crystal  symmetry  system  theory  remark  result  experimental value
ZnSiN₂  P3m1  -  PBE+D3(BJ)  -  direction-averaged hole mass m_h (harmonic mean) 0.715 mₑ  -
MgZnO2  P4/mmm  +3% shear strain between [001] and [100]  PBEsol  doubtful  direction-averaged hole mass m_h (harmonic mean) 0.742 mₑ  -
In₂AlP₂As  I-4m2  -  vdW-DF-C09  -  direction-averaged hole mass m_h (harmonic mean) 0.165 mₑ  -
CdH2O2  P-3m1  -  r²SCAN+D3(BJ)  doubtful  direction-averaged hole mass m_h (harmonic mean) 1.151 mₑ  -
zinc-blende GaP  F-43m  +1.6% biaxial strain in the (001) plane, other dimensions held  PBEsol  -  direction-averaged hole mass m_h (harmonic mean) 0.190 mₑ; strain-induced change in total energy 5.557 meV atom⁻¹; avg. in-plane stress (+ = tension) 2.852 GPa  unstrained GaP (F-43m): hole mass 0.5 m_e (mean value)
SrPb3Te4  Pm-3m  -  WC  -  direction-averaged hole mass m_h (harmonic mean) 0.125 mₑ  -
CaZn₂As₂  P-3m1  -  r²SCAN  -  direction-averaged hole mass m_h (harmonic mean) 0.180 mₑ  -
CsAu3Te2  P-3m1  -  SCAN  -  direction-averaged hole mass m_h (harmonic mean) 0.719 mₑ  -
SrSe  Fm-3m  in the BaSe lattice  LDA  -  direction-averaged hole mass m_h (harmonic mean) 0.427 mₑ  -
wurtzite SiGe  P63mc  -  r²SCAN  -  direction-averaged hole mass m_h (harmonic mean) 0.183 mₑ  -
dolomite CaMgC₂O₆  R-3  at 9 gigapascals  PBE  doubtful  direction-averaged hole mass m_h (harmonic mean) 3.933 mₑ  -
KO₃Br  R3m  -  PBE  -  direction-averaged hole mass m_h (harmonic mean) 2.027 mₑ  -
B₄PN₃  Cm  -  PBEsol  -  direction-averaged hole mass m_h (harmonic mean) 0.339 mₑ; Voigt–Reuss–Hill shear modulus 256.3 GPa; Hill Young's modulus E_H 591.5 GPa; highest zone-center phonon frequency of the computed cell 1080 cm^-1; excess enthalpy over a mechanical mixture of P63mc BN and P63mc BP 471.0 meV atom⁻¹; Poisson's ratio (Voigt–Reuss–Hill average) 0.154  -
Si₃GeO₈  Immm  -  RPBE  -  direction-averaged hole mass m_h (harmonic mean) 1.287 mₑ  -
Ga₂AlBN₄  P-42m  -  WC  -  direction-averaged hole mass m_h (harmonic mean) 0.612 mₑ  -
GaAlN2  P3m1  -  r²SCAN+D3(BJ)  -  direction-averaged hole mass m_h (harmonic mean) 0.712 mₑ  -
AlBN2  P-4m2  +1% biaxial strain in the (110) plane  optB88-vdW  -  direction-averaged hole mass m_h (harmonic mean) 0.718 mₑ; strain-induced change in total energy 2.234 meV atom⁻¹; avg. in-plane stress (+ = tension) 4.469 GPa  -
SrMg₂Sb₂  P-3m1  -  r²SCAN  -  direction-averaged hole mass m_h (harmonic mean) 0.260 mₑ  -
Al2PSb  P-4m2  at 2 GPa  PBE+D3  -  direction-averaged hole mass m_h (harmonic mean) 0.246 mₑ  -
K₂Te  Fm-3m  -1% biaxial strain parallel to (001)  PBE  doubtful  direction-averaged hole mass m_h (harmonic mean) 7.833 mₑ  -
BeZnS2  P3m1  -1% uniaxial strain along [0001]  rSCAN  -  direction-averaged hole mass m_h (harmonic mean) 0.583 mₑ; strain-induced change in total energy 1.016 meV atom⁻¹; uniaxial normal stress (compression negative) -1.807 GPa  -
GeSiC₂  R3m  under biaxial strain of +2.4% in the (0001) plane, other dimensions fixed  GFN1-xTB (tight binding)  -  direction-averaged hole mass m_h (harmonic mean) 0.439 mₑ; strain-induced change in total energy 17.99 meV atom⁻¹; avg. in-plane stress (+ = tension) 9.330 GPa  -
Cs₂NaYBr₆  Fm-3m  in the Cs₂NaYCl₆ lattice  TASK  doubtful  direction-averaged hole mass m_h (harmonic mean) 1.204 mₑ  -
akimotoite (MgSiO₃)  -  -  BLYP  doubtful  direction-averaged hole mass m_h (harmonic mean) 2.286 mₑ  -
Li₈Se₃O  Pm-3m  -  PBE+D3(BJ)  -  direction-averaged hole mass m_h (harmonic mean) 0.848 mₑ  -
CaZn₂P₂  P-3m1  -  PBEsol+D3(BJ)  -  direction-averaged hole mass m_h (harmonic mean) 0.216 mₑ  -
AlBP2  P3m1  +0.5% biaxial strain in the (11-20) plane  PBEsol  doubtful: the gap is so narrow that the bands may be inverted  direction-averaged hole mass m_h (harmonic mean) 0.406 mₑ  -
AlGa₃N₄  P-43m  -  vdW-DF  doubtful  direction-averaged hole mass m_h (harmonic mean) 0.461 mₑ  -
rock-salt CaS  -  -1.5% biaxial strain parallel to (001)  LDA  -  direction-averaged hole mass m_h (harmonic mean) 0.442 mₑ; strain-induced change in total energy 5.469 meV atom⁻¹; avg. in-plane stress (+ = tension) -2.834 GPa  -
cubic K₃Bi  Fm-3m  at 0.5 gigapascals  LDA  doubtful  direction-averaged hole mass m_h (harmonic mean) 0.262 mₑ  -
ZnCS₃  R-3c  -  PBE+D4  -  direction-averaged hole mass m_h (harmonic mean) 0.777 mₑ  -
zinc-blende BP  -  +2.4% [001] uniaxial strain, lateral dimensions fixed  GFN1-xTB (tight binding)  -  direction-averaged hole mass m_h (harmonic mean) 0.232 mₑ; strain-induced change in total energy 6.412 meV atom⁻¹; uniaxial normal stress (compression negative) 7.061 GPa  -